Simulation summary

1. bond-breaking step Rh(CH$_{2}$CHCH$_{2}$)$_{3}$* → Rh(CH$_{2}$CHCH$_{2}$)$_{2}$(CH$_{2}$CHCH)* + hydrogen adatom on rhodium (111) with a preadsorbed CH$_{2}$CHCH$_{2}$ density of 3.2 nm⁻², simulation cell of 1.57 nm² in the surface plane: harmonic transition-state theory on RPBE//rev-vdW-DF2 (remark: may be too fast, as any rise to the separated fragments isn't counted; the reactant is unbound in this method, so this means little) log10 of the forward rate coefficient in s⁻¹ at 200 °C -16.9, log10 of the forward rate coefficient in s⁻¹ at 300 °C -11.7, log10 of the forward rate coefficient in s⁻¹ at 400 °C -8.1
2. surface reaction CH$_{3}$N_ads → CH$_{3}$_ads + N_ads on single-crystal Mo(110): harmonic transition-state theory on optB88-vdW//rev-vdW-DF2 (remark: the same calculation in rev-vdW-DF2 missed its lab check on barriers) log10 of the forward rate coefficient in s⁻¹ at 200 °C -2.4, log10 of the forward rate coefficient in s⁻¹ at 300 °C 0.3, log10 of the forward rate coefficient in s⁻¹ at 400 °C 2.3, log10 of the reverse rate coefficient in s⁻¹ per surface site at 300 °C, for unit coverages of the reacting species -4.0
3. reaction SiN(CH3)2* + H* → HN(CH3)2* + Si* on Si-terminated TiSi(210) (axes b < c < a): harmonic transition-state theory on r2SCAN+rVV10//rev-vdW-DF2 (remark: the same calculation in rev-vdW-DF2 missed its lab check on barriers; the saddle is only one stage's, and another may be higher; DFT didn't follow the whole path) log10 of the forward rate constant in s⁻¹ at 200 °C, per site at unit coverages 0.4, log10 of the forward rate constant in s⁻¹ at 300 °C, per site at unit coverages 2.7, log10 of the forward rate constant in s⁻¹ at 400 °C, per site at unit coverages 4.3, log10 of the reverse rate coefficient in s⁻¹ per surface site at 300 °C, for unit coverages of the reacting species 2.4
4. Al(C2H5)Cl2* → AlCl2* + C2H5* on Al-terminated γ-TiAl(110): harmonic transition-state theory on rev-vdW-DF2 (remark: this method missed its lab check on barriers; only an estimate, as no saddle converged) log10 of the forward rate coefficient in s⁻¹ at 200 °C 8.3, log10 of the forward rate coefficient in s⁻¹ at 300 °C 8.9, log10 of the forward rate coefficient in s⁻¹ at 400 °C 9.4, log10 of the reverse rate coefficient in s⁻¹ per surface site at 300 °C, for unit coverages of the reacting species 11.0, log₁₀ of the surface reaction probability per collision from the gas phase at 300 °C 0.0
5. reaction Ir(MeCp)(cod)* → Ir(cyclo[C(CH2)CHCHCHCH])(cod)* + H* on Ir(111), cod: 1,5-cyclooctadiene: harmonic transition-state theory on r2SCAN+rVV10//rev-vdW-DF2 (remark: the same calculation in rev-vdW-DF2 missed its lab check on barriers) log10 of the forward rate coefficient in s⁻¹ at 200 °C 7.2, log10 of the forward rate coefficient in s⁻¹ at 300 °C 8.2, log10 of the forward rate coefficient in s⁻¹ at 400 °C 8.9, log10 of the reverse rate coefficient in s⁻¹ per surface site at 300 °C, for unit coverages of the reacting species -18.7, log₁₀ of the surface reaction probability per collision from the gas phase at 300 °C 0.0
6. elementary step OH* → H* + O* on the Si-terminated (111) surface of C54-TiSi$_{2}$: harmonic transition-state theory on r2SCAN+rVV10//rev-vdW-DF2 (remark: the same calculation in rev-vdW-DF2 missed its lab check on barriers) log10 of the forward rate coefficient in s⁻¹ at 200 °C 6.6, log10 of the forward rate coefficient in s⁻¹ at 300 °C 7.7, log10 of the forward rate coefficient in s⁻¹ at 400 °C 8.5, log10 of the reverse rate coefficient in s⁻¹ per surface site at 300 °C, for unit coverages of the reacting species 2.6
7. AlBrI$_{3}$* dissociation to AlBrI$_{2}$* + I* on the Al$_{3}$Sc(111) surface exposing both Al and Sc: harmonic transition-state theory on RPBE//rev-vdW-DF2 log10 of the forward rate coefficient in s⁻¹ at 200 °C 9.4, log10 of the forward rate coefficient in s⁻¹ at 300 °C 9.9, log10 of the forward rate coefficient in s⁻¹ at 400 °C 10.3, log10 of the reverse rate coefficient in s⁻¹ per surface site at 300 °C, for unit coverages of the reacting species 3.2
8. the reaction SiH2CH3* → CH3* + SiH2* on Si-terminated NbSi2(10-12): harmonic transition-state theory on RPBE//rev-vdW-DF2 log10 of the forward rate coefficient in s⁻¹ at 200 °C 0.2, log10 of the forward rate coefficient in s⁻¹ at 300 °C 2.4, log10 of the forward rate coefficient in s⁻¹ at 400 °C 4.0, log10 of the reverse rate coefficient in s⁻¹ per surface site at 300 °C, for unit coverages of the reacting species 2.1
9. Langmuir–Hinshelwood step NH$_{3}$* + O* → NH$_{2}$* + OH* on the (0001) surface of Ru precovered with 11.8 O per nm², simulation cell of 1.02 nm² in the surface plane: harmonic transition-state theory on r2SCAN+rVV10//rev-vdW-DF2 (remark: the same calculation in rev-vdW-DF2 missed its lab check on clean surfaces' barriers) log10 of the forward rate constant in s⁻¹ at 200 °C, per site at unit coverages -6.5, log10 of the forward rate constant in s⁻¹ at 300 °C, per site at unit coverages -3.1, log10 of the forward rate constant in s⁻¹ at 400 °C, per site at unit coverages -0.8, log10 of the reverse rate coefficient in s⁻¹ per surface site at 300 °C, for unit coverages of the reacting species 5.1
10. reaction Al(CH3CH(CH2)CH3)2(N(CH3)2)* → Al(CH3CH(CH2)CH3)(N(CH3)2)* + CH3CH(CH2)CH3* on Al-terminated Al3Ta(110): harmonic transition-state theory on rev-vdW-DF2 (remark: this method missed its lab check on barriers; the saddle is mainly another motion than the bond's breaking) log10 of the forward rate coefficient in s⁻¹ at 200 °C 11.5, log10 of the forward rate coefficient in s⁻¹ at 300 °C 11.7, log10 of the forward rate coefficient in s⁻¹ at 400 °C 11.8, log10 of the reverse rate coefficient in s⁻¹ per surface site at 300 °C, for unit coverages of the reacting species 9.6, log₁₀ of the surface reaction probability per collision from the gas phase at 300 °C 0.0
11. the reaction SiBrI3* → SiI3* + Br* on Si-terminated tetragonal MoSi2(112): harmonic transition-state theory on optB88-vdW//rev-vdW-DF2 (remark: the same calculation in rev-vdW-DF2 missed its lab check on barriers) log10 of the forward rate coefficient in s⁻¹ at 200 °C 10.7, log10 of the forward rate coefficient in s⁻¹ at 300 °C 11.1, log10 of the forward rate coefficient in s⁻¹ at 400 °C 11.4, log10 of the reverse rate coefficient in s⁻¹ per surface site at 300 °C, for unit coverages of the reacting species -2.9, log₁₀ of the surface reaction probability per collision from the gas phase at 300 °C 0.0
12. adsorbed-state dissociation Ni(CH$_{3}$N(CH$_{2}$)CH$_{2}$CH$_{2}$N(CH$_{3}$)CH$_{3}$)* → Ni* + CH$_{3}$N(CH$_{2}$)CH$_{2}$CH$_{2}$N(CH$_{3}$)CH$_{3}$* on NiAl(110) terminated by both Al and Ni: harmonic transition-state theory on optB88-vdW//rev-vdW-DF2 (remark: the same calculation in rev-vdW-DF2 missed its lab check on barriers; the saddle has no imaginary mode on a rigid slab; DFT didn't follow the whole path) log10 of the forward rate coefficient in s⁻¹ at 200 °C 3.5, log10 of the forward rate coefficient in s⁻¹ at 300 °C 5.1, log10 of the forward rate coefficient in s⁻¹ at 400 °C 6.2, log10 of the reverse rate coefficient in s⁻¹ per surface site at 300 °C, for unit coverages of the reacting species 10.2
13. surface reaction OC(O)CFO_ads → OC(O)CO_ads + F_ads on single-crystal Cu(111): harmonic transition-state theory on RPBE//rev-vdW-DF2 log10 of the forward rate coefficient in s⁻¹ at 200 °C -3.2, log10 of the forward rate coefficient in s⁻¹ at 300 °C -0.5, log10 of the forward rate coefficient in s⁻¹ at 400 °C 1.5, log10 of the reverse rate coefficient in s⁻¹ per surface site at 300 °C, for unit coverages of the reacting species 7.9
14. the reaction Ni(iPr-amd)2* → Ni(iPr-amd)* + iPr-amd* on Ni-terminated δ-Ni2Si(100) (axes b < a < c), iPr-amd: N,N'-diisopropylacetamidinate: harmonic transition-state theory on optB88-vdW//rev-vdW-DF2 (remark: the same calculation in rev-vdW-DF2 missed its lab check on barriers; DFT didn't follow the whole path) log10 of the forward rate coefficient in s⁻¹ at 200 °C 7.5, log10 of the forward rate coefficient in s⁻¹ at 300 °C 8.6, log10 of the forward rate coefficient in s⁻¹ at 400 °C 9.3, log10 of the reverse rate coefficient in s⁻¹ per surface site at 300 °C, for unit coverages of the reacting species -6.6, log₁₀ of the surface reaction probability per collision from the gas phase at 300 °C 0.0
15. dissociation of adsorbed CCHCHCHCC into adsorbed CHCHCHC and C2 on the Si-terminated (112) surface of tetragonal WSi$_{2}$: harmonic transition-state theory on RPBE//rev-vdW-DF2 log10 of the forward rate coefficient in s⁻¹ at 200 °C -4.5, log10 of the forward rate coefficient in s⁻¹ at 300 °C -1.4, log10 of the forward rate coefficient in s⁻¹ at 400 °C 0.8, log10 of the reverse rate coefficient in s⁻¹ per surface site at 300 °C, for unit coverages of the reacting species 5.2
16. the reaction cyclo[CH2CH2CH2CH2CH2CH2]* → cyclo[CH2CH2CH2CH2CH2CH]* + H* on N/Ti-terminated TiN(100): harmonic transition-state theory on optB88-vdW//rev-vdW-DF2 (remark: the same calculation in rev-vdW-DF2 missed its lab check on barriers) log10 of the forward rate coefficient in s⁻¹ at 200 °C -3.7, log10 of the forward rate coefficient in s⁻¹ at 300 °C -1.1, log10 of the forward rate coefficient in s⁻¹ at 400 °C 0.8, log10 of the reverse rate coefficient in s⁻¹ per surface site at 300 °C, for unit coverages of the reacting species 7.1, log₁₀ of the surface reaction probability per collision from the gas phase at 300 °C -11.2
17. the reaction SiCl2I* → SiCl2* + I* on Si-terminated ZrSi2(021) (axes c < a < b): harmonic transition-state theory on rev-vdW-DF2 (remark: this method missed its lab check on barriers) log10 of the forward rate coefficient in s⁻¹ at 200 °C 12.0, log10 of the forward rate coefficient in s⁻¹ at 300 °C 12.1, log10 of the forward rate coefficient in s⁻¹ at 400 °C 12.2, log10 of the reverse rate coefficient in s⁻¹ per surface site at 300 °C, for unit coverages of the reacting species 4.1
18. CH$_{3}$NHCH$_{2}$CH$_{2}$N(CH$_{3}$)CH$_{3}$* dissociation to CH$_{3}$N(CH$_{3}$)CH$_{2}$CH$_{2}$NCH$_{3}$* + H* on the NiSi(111) surface exposing both Ni and Si: harmonic transition-state theory on optB88-vdW//rev-vdW-DF2 (remark: the same calculation in rev-vdW-DF2 missed its lab check on barriers) log10 of the forward rate coefficient in s⁻¹ at 200 °C 8.6, log10 of the forward rate coefficient in s⁻¹ at 300 °C 9.5, log10 of the forward rate coefficient in s⁻¹ at 400 °C 10.1, log10 of the reverse rate coefficient in s⁻¹ per surface site at 300 °C, for unit coverages of the reacting species 1.1, log₁₀ of the surface reaction probability per collision from the gas phase at 300 °C 0.0
19. surface reaction SiCl$_{3}$CH$_{3}$* → SiCl$_{2}$CH$_{3}$* + Cl* on the Si-terminated MnP-type RhSi(011) surface (axes b < a < c): harmonic transition-state theory on optB88-vdW//rev-vdW-DF2 (remark: the same calculation in rev-vdW-DF2 missed its lab check on barriers) log10 of the forward rate coefficient in s⁻¹ at 200 °C 1.0, log10 of the forward rate coefficient in s⁻¹ at 300 °C 3.1, log10 of the forward rate coefficient in s⁻¹ at 400 °C 4.5, log10 of the reverse rate coefficient in s⁻¹ per surface site at 300 °C, for unit coverages of the reacting species -5.7, log₁₀ of the surface reaction probability per collision from the gas phase at 300 °C -8.2
20. surface reaction SiH$_{2}$F$_{2}$_ads → SiH$_{2}$F_ads + F_ads on single-crystal W(110): harmonic transition-state theory on rev-vdW-DF2 (remark: this method missed its lab check on barriers; it probably has a faster way to split) log10 of the forward rate coefficient in s⁻¹ at 200 °C 8.4, log10 of the forward rate coefficient in s⁻¹ at 300 °C 9.1, log10 of the forward rate coefficient in s⁻¹ at 400 °C 9.6, log10 of the reverse rate coefficient in s⁻¹ per surface site at 300 °C, for unit coverages of the reacting species 9.9, log₁₀ of the surface reaction probability per collision from the gas phase at 300 °C 0.0
21. the reaction N2H4* → 2 NH2* on Mo/N-terminated β-Mo2N(001): harmonic transition-state theory on r2SCAN+rVV10//rev-vdW-DF2 (remark: the same calculation in rev-vdW-DF2 missed its lab check on barriers) log10 of the forward rate coefficient in s⁻¹ at 200 °C 10.8, log10 of the forward rate coefficient in s⁻¹ at 300 °C 11.2, log10 of the forward rate coefficient in s⁻¹ at 400 °C 11.6, log10 of the reverse rate coefficient in s⁻¹ per surface site at 300 °C, for unit coverages of the reacting species -10.3, log₁₀ of the surface reaction probability per collision from the gas phase at 300 °C 0.0
22. the reaction Al(CH3CH(CH2)CH3)2(Cp)* → Al(CH3CH(CH2)CH3)(Cp)* + CH3CH(CH2)CH3* on Al-terminated RuAl(100): harmonic transition-state theory on optB88-vdW//rev-vdW-DF2 (remark: the same calculation in rev-vdW-DF2 missed its lab check on barriers) log10 of the forward rate coefficient in s⁻¹ at 200 °C 5.2, log10 of the forward rate coefficient in s⁻¹ at 300 °C 6.5, log10 of the forward rate coefficient in s⁻¹ at 400 °C 7.5, log10 of the reverse rate coefficient in s⁻¹ per surface site at 300 °C, for unit coverages of the reacting species 5.9, log₁₀ of the surface reaction probability per collision from the gas phase at 300 °C 0.0
23. dissociation of adsorbed SiHCl into SiH* and Cl* on Si-terminated Mo$_{3}$Si(110): harmonic transition-state theory on r2SCAN+rVV10//rev-vdW-DF2 (remark: the same calculation in rev-vdW-DF2 missed its lab check on barriers) log10 of the forward rate coefficient in s⁻¹ at 200 °C 6.7, log10 of the forward rate coefficient in s⁻¹ at 300 °C 7.8, log10 of the forward rate coefficient in s⁻¹ at 400 °C 8.6, log10 of the reverse rate coefficient in s⁻¹ per surface site at 300 °C, for unit coverages of the reacting species 8.4
24. MoO(OH)* + H* → MoO* + H$_{2}$O* on Si-terminated Mo$_{5}$Si$_{3}$(110): harmonic transition-state theory on RPBE//rev-vdW-DF2 (remark: the saddle is only one stage's, and another may be higher; a lower path, on which other bonds change too, may exist; DFT didn't follow the whole path) log10 of the forward rate constant in s⁻¹ at 200 °C, per site at unit coverages -8.3, log10 of the forward rate constant in s⁻¹ at 300 °C, per site at unit coverages -4.7, log10 of the forward rate constant in s⁻¹ at 400 °C, per site at unit coverages -2.2, log10 of the reverse rate coefficient in s⁻¹ per surface site at 300 °C, for unit coverages of the reacting species 4.3